When the Te_I defect in orthorhombic Li2AgI3 (space group Cmc21, no. 36) is calculated with the study of a defect (r2SCAN+rVV10, along one configuration coordinate), the defect's Huang-Rhys factor is 9.8 and the room-temperature width of the acceptor's emission band is 0.27 eV.
We ran r2SCAN+U on tetragonal GeV2O6 (space group P42/mnm, no. 136) (element: O) and found that its energy of a vacancy of O in a face is 2.28 eV.
When triclinic Li2Mg2Hg3Al2S9(101) surface (space group P1, no. 1) is calculated with r2SCAN+rVV10, the surface energy is 0.65 J/m2.
When orthorhombic ZnNb35O36(001) surface (space group Pmmm, no. 47) is calculated with RPBE, the adsorption energy of N by RPBE is -2.10 eV.
We ran r²SCAN on tetragonal Li6MgTe4 (space group P-4m2, no. 115) and found that its energy of formation is -1.15 eV/atom.
We ran r²SCAN on tetragonal MnFe3Al4 (space group P4/mmm, no. 123) and found that its calculated band gap is 0.00 eV.
When triclinic Zn8Ga3CrO8N4 (space group P1, no. 1) is calculated with r²SCAN, the calculated band gap is 0.00 eV.
We ran r2SCAN+rVV10 on Ti3ON (space group R3c) and found that its shear modulus is 130 GPa and its Young's modulus is 329 GPa.
When triclinic Sr5Ru8O24(O2)2 (space group P-1, no. 2) is calculated with r²SCAN, the net moment is 0.00 μB/atom.
When YCuMg3S5 (space group Pnnm) is calculated with HSEsol, the calculated band gap is 2.47 eV.
We ran r²SCAN on ReCoNi2 (space group Cmcm) and found that its energy of formation is 0.11 eV/atom.
We ran r2SCANh on monoclinic Mg6Nb5O17(PO4) (space group Cm, no. 8) and found that its volume is 13.0 Å³/atom.
We ran r2SCAN+rVV10 on tetragonal CsRbIn2Te4 (space group P4/nbm, no. 125) and found that its volume is 37.4 Å³/atom.
When hexagonal Zr4Mn3Fe3Co2 (space group P-6m2, no. 187) (compare: elements) is calculated with RPBE, the volume in RPBE is 15.06 Å³ per atom, the formation energy in RPBE is -0.238 eV per atom and the largest moment on an atom in RPBE is 2.18 μB.
We ran r2SCAN+rVV10 on monoclinic Ag2HgSnTe2S2(100) surface (space group C2, no. 5) (remark: may be polar) and found that its surface energy is 0.73 J/m2.
When trigonal Ca2GeS3 (space group P-3m1, no. 164) is calculated with r2SCAN+rVV10, the net moment is 0.00 μB/atom.
We ran r²SCAN on orthorhombic La3NTe3(100) surface (space group Pnma, no. 62) and found that its surface energy is 0.24 J/m2.
When the (110) surface of TiGeSi (space group Fdd2) is calculated with r²SCAN, the surface energy is 1.67 J/m2.
When trigonal Cs4Pt3O3(TeO3)2 (space group P31m, no. 157) is calculated with r2SCAN+rVV10, the shear modulus is 9 GPa and the Young's modulus is 25 GPa.
When orthorhombic YTaN2(011) surface (space group Pnma, no. 62) is calculated with r²SCAN, the work function is 2.42 eV.
When monoclinic TlGaS2 is calculated with r²SCAN, the calculated band gap is 2.05 eV. Measurements on it find a band gap of 2.45 eV (direct).
We ran r²SCAN on tetragonal NaInSe2 (space group I-42d, no. 122) and found that its calculated band gap is 1.96 eV.
We ran HSE on Mg3VS4 (space group P-3m1) and found that its calculated band gap is 2.66 eV.
We ran r²SCAN on rhombohedral SrNiO2(11-20) surface (space group R-3, no. 148) (spin-restricted) and found that its ionization energy is 2.14 eV.
We ran r²SCAN on CuAl2-type FeSn2(101) surface (slab: large) and found that its adsorption energy of H by r2SCAN is 0.09 eV, its adsorption energy of CO by r2SCAN is -1.41 eV and its adsorption energy of H less that of CO by r2SCAN is 1.50 eV.
We ran r²SCAN on the (011) surface plane of kyanite (Al2SiO5) (space group P-1, no. 2) and found that its surface energy is 1.47 J/m2.
When hexagonal NaZr2N3 (space group P63/mmc, no. 194) (anion: N) is calculated with r²SCAN, the energy of hydrolysis to NH3 is -1.48 eV per H₂O.
We ran r²SCAN on tetragonal CaY4GaS4(310) surface (space group I4/m, no. 87) and found that its surface energy is 0.73 J/m2.
When rhombohedral Sr2Cd2As2S (space group R-3m, no. 166) is calculated with r2SCAN+rVV10, the energy of formation is -1.26 eV/atom.
When monoclinic Sr4Nd4Ga3AlO16 (space group C2, no. 5) is calculated with r²SCAN (remark: 4f moments left out), the net moment is 0.00 μB/atom.
When rhombohedral Ba2SbBr(0001) surface (space group R-3m, no. 166) is calculated with r²SCAN (remark: may be polar), the surface energy is 0.54 J/m2.
When the (111) surface of Y2NiN (space group Cmcm) (no spin) is calculated with r²SCAN, the work function is 2.91 eV.